DFT results

| formula | space group | method | result |
|---|---|---|---|
| C17H20O3 | P-1 | HSE | calculated band gap 4.20 eV |
| Fe<sub>2</sub>(C<sub>2</sub>O<sub>4</sub>)(HPO<sub>4</sub>)<sub>2</sub>·4H<sub>2</sub>O | P2<sub>1</sub>/c | r2SCAN+U+rVV10 | nearest neighbours (H–O) 0.97 Å; nearest neighbours (C–O) 1.25 Å; nearest neighbours (P–O) 1.51 Å; nearest neighbours (Fe–O) 1.93 Å |